Calculated properties

We ran r2SCAN on interstitial tantalum in monoclinic HfO<sub>2</sub> (spin state with total moment 1 μB for defect charge 0 and 0 μB for defect charge -1) (remark: such values missed their lab check) and found that its Franck–Condon shift d<sub>FC</sub> in charge state 0, from the geometry of charge state -1 is 0.58 eV, its Huang–Rhys factor in charge state 0, starting from the geometry of charge state -1 is 15, its accepting-mode phonon energy ħΩ for charge state 0, along the 0/-1 configuration coordinate is 25 meV, its Franck–Condon shift d<sub>FC</sub> in charge state -1, from the geometry of charge state 0 is 0.55 eV, its Huang–Rhys factor in charge state -1, starting from the geometry of charge state 0 is 14 and its accepting-mode phonon energy ħΩ for charge state -1, along the 0/-1 configuration coordinate is 24 meV.

When the vacancy-vacancy pair (V<sub>O</sub>–V<sub>Si</sub>) in low quartz (SiO<sub>2</sub>) (spin state with total moment 1 μB for defect charge +1 and 0 μB for defect charge 0) is calculated with r2SCAN (remark: one charge is never the lowest (negative U); from an extrapolated curve; such values missed their lab check), the Franck–Condon shift d<sub>FC</sub> in charge state +1, from the geometry of charge state 0 is 1.25 eV and the Huang–Rhys factor in charge state +1, starting from the geometry of charge state 0 is 33.

When Ir on Si's site in beta-Si3N4 (P63/m) (net spin 2 μB at charge -1 and 1 μB at charge -2) is calculated with DD-r2SCAN (remark: the spin is unsure; such values missed their lab check), the Franck–Condon shift d<sub>FC</sub> in charge state -1, from the geometry of charge state -2 is 0.86 eV, the Huang–Rhys factor in charge state -1, starting from the geometry of charge state -2 is 41, the accepting-mode phonon energy ħΩ for charge state -1, along the -1/-2 configuration coordinate is 17 meV, the Franck–Condon shift d<sub>FC</sub> in charge state -2, from the geometry of charge state -1 is 0.79 eV, the Huang–Rhys factor in charge state -2, starting from the geometry of charge state -1 is 27 and the accepting-mode phonon energy ħΩ for charge state -2, along the -1/-2 configuration coordinate is 23 meV.

We ran r2SCAN on interstitial calcium in Si-I (spin state with total moment 1 μB for defect charge +1 and 2 μB for defect charge 0) (remark: the spin is unsure; such values missed their lab check) and found that its Franck–Condon shift d<sub>FC</sub> in charge state +1, from the geometry of charge state 0 is 0.01 eV and its Franck–Condon shift d<sub>FC</sub> in charge state 0, from the geometry of charge state +1 is 0.01 eV.